DFT results

With DD-PBE0 on HSE06 geometries, we obtain for a vacancy of N next to interstitial H in Si2N2O [Cmc21] (charge +1, spin 1/2, about C1 symmetry) (remark: this charge is never the stable one) an integrated spin density summed over all H sites of 0.21 electrons, an integrated spin density summed over all N sites of 0.20 electrons, an integrated spin density summed over all O sites of 0.07 electrons and an integrated spin density summed over all Si sites of 0.52 electrons.

With PBEsol on HSE06 geometries, we obtain for a H–H defect pair (Hᵢ–Hᵢ) in monoclinic HfO₂ [#14] (charge -1, spin 1/2, about Ci symmetry) (remark: this charge is never the stable one) an integrated spin density summed over all H sites of 0.36 electrons, an integrated spin density summed over all Hf sites of 0.40 electrons and an integrated spin density summed over all O sites of 0.24 electrons.